DFT results

RbKCaH4 (I4mm) (+1.8% shear strain between [001] and [100]) was studied in DFT-PBEsol, where its static dielectric constant equals 13.
Within DFT-PBEsol, MgCdSnS3 (P3m1) (remark: doubtful) is found to have a static dielectric constant of 46.
Within DFT-PBEsol, CaB2GeO6 (R-3, No. 148) is found to have a static dielectric constant of 9.
ordered TiPtGe0.5Si0.5 (R3m, No. 160) (-1% biaxial strain in the (0001) plane) was studied in DFT-r2SCAN, where its static dielectric constant equals 22.